Computed values

| formula | system | method | remark | thermochemical threshold energy at 0 K [eV] |
|---|---|---|---|---|
| FeCl + Cl⁻ channel of DEA to gaseous FeCl$_{2}$ | - | ωB97M-V//ωB97X-D3(BJ) | not checked against measurements; a ground state's spin is unsure | 1.22 |
| the gas-phase dissociative ionization e⁻ + CoMe(CO)2 → CoMe(CO) + CO⁺ + 2 e⁻ | - | r2SCAN-D4//ωB97X-D3(BJ) | not checked against measurements | 15.05 |
| gas-phase dissociative ionization e⁻ + NbMe4 → NbMe3 + CH3⁺ + 2 e⁻ | - | ωB97M-V//ωB97X-D3(BJ) | not checked against measurements | 12.65 |
| the gas-phase dissociative electron attachment e⁻ + GeMe2Cl2 → GeMeCl2 + CH3⁻ | - | CCSD(T)//ωB97X-D3(BJ) | not checked against measurements | 3.39 |
| gas-phase dissociative electron attachment e⁻ + Ti(C5Me5)(OMe)2 → Ti(OMe)2 + C5Me5⁻ | - | ωB97M-V//ωB97X-D3(BJ) | not checked against measurements | 2.63 |
| the gas-phase ion-pair formation e⁻ + VOBr → VBr⁺ + O⁻ + e⁻ | - | ωB97M-V//ωB97X-D3(BJ) | not checked against measurements; unsure, as CCSD(T) disagrees | 12.20 |
| e + ZrOCl → Cl + ZrO+ + 2e (dissociative ionization, gas phase) | - | r2SCAN-D4//ωB97X-D3(BJ) | not checked against measurements | 11.73 |
| dissociative electron attachment to gas-phase GeH$_{2}$F yielding GeHF⁻ + H | - | r2SCAN-D4//ωB97X-D3(BJ) | not checked against measurements | 0.88 |
| the gas-phase dissociative ionization e⁻ + PbCl4 → PbCl3⁺ + Cl + 2 e⁻ | - | B2GP-PLYP-D3(BJ)//ωB97X-D3(BJ) | not checked against measurements | 11.74 |
| gas-phase dissociative ionization e⁻ + Si(nPr)F3 → SiF3⁺ + nPr + 2 e⁻ | - | ωB97M-V//ωB97X-D3(BJ) | not checked against measurements | 13.27 |
| e + C$_{2}$F$_{3}$Cl → Cl + C$_{2}$F$_{3}$+ + 2e (dissociative ionization, gas phase) | parent molecule: chlorotrifluoroethylene | B2GP-PLYP-D3(BJ)//ωB97X-D3(BJ) | this method's mean absolute error is over its lab check's limit; a ground state's spin is unsure | 14.03 |
| gas-phase dissociative electron attachment e⁻ + Si(O)Me → SiO⁻ + CH3 | - | CCSD(T)//ωB97X-D3(BJ) | not checked against measurements | 0.79 |
| Fe(CO)$_{4}$ + Cl⁻ channel of DEA to gaseous FeCl(CO)$_{4}$ | - | PBE0-D3(BJ)//ωB97X-D3(BJ) | not checked against measurements; a ground state's spin is unsure | -0.45 |
| gas-phase dissociative electron attachment e⁻ + Mo(MeCp)(CO)2 → Mo(CO)2 + MeCp⁻ | - | PBE0-D3(BJ)//ωB97X-D3(BJ) | not checked against measurements; a ground state's spin is unsure | 2.73 |
| e + BF$_{2}$Cl → F + BFCl+ + 2e (dissociative ionization, gas phase) | - | r2SCAN-D4//ωB97X-D3(BJ) | not checked against measurements | 15.07 |
| the gas-phase dissociative ionization e⁻ + Rh(Me-amd)(cod) → Rh(Me-amd) + cod⁺ + 2 e⁻ | Me-amd: N,N'-dimethylacetamidinato, cod: 1,5-cyclooctadiene | ωB97M-V//ωB97X-D3(BJ) | not checked against measurements; a ground state's spin is unsure | 12.08 |
| electron-impact ion-pair formation from gas-phase GeF(NH$_{2}$)$_{2}$ giving Ge(NH$_{2}$)$_{2}$⁺ and F⁻ | - | B2GP-PLYP-D3(BJ)//ωB97X-D3(BJ) | not checked against measurements | 8.55 |
| gas-phase dissociative ionization e⁻ + VO(OMe)2 → V(OMe)2 + O⁺ + 2 e⁻ | - | ωB97M-V//ωB97X-D3(BJ) | not checked against measurements | 19.52 |
| gas-phase dissociative electron attachment e⁻ + HMe-amd → CH3NHC(CH3)NCH2 + H⁻ | parent molecule: N,N'-dimethylacetamidine | ωB97M-V//ωB97X-D3(BJ) | not checked against measurements | 2.89 |
| gas-phase dissociative ionization e⁻ + Si(NMe2)(OMe) → Si(OMe) + NMe2⁺ + 2 e⁻ | - | ωB97M-V//ωB97X-D3(BJ) | not checked against measurements; a ground state's spin is unsure; the ion is taken intact, though it has a lower isomer | 12.82 |
| gas-phase dissociative ionization e⁻ + Ag(CNMe) → Ag⁺ + CNMe + 2 e⁻ | CNMe: methyl isocyanide | ωB97M-V//ωB97X-D3(BJ) | not checked against measurements | 7.51 |
| gas-phase electron-impact dissociative ionization e + Sn(NCO)$_{4}$ → Sn(NCO)$_{3}$⁺ + NCO + 2e | - | r2SCAN-D4//ωB97X-D3(BJ) | not checked against measurements | 12.00 |
| gas-phase reaction e + CoF(NH$_{2}$) → Co(NH$_{2}$) + F⁺ + 2e | - | PBE0-D3(BJ)//ωB97X-D3(BJ) | not checked against measurements | 22.79 |
| gas-phase dissociative ionization e⁻ + GaCl2(OSiMe3) → GaCl2 + OSiMe3⁺ (rearranged) + 2 e⁻ | - | ωB97M-V//ωB97X-D3(BJ) | not checked against measurements | 10.35 |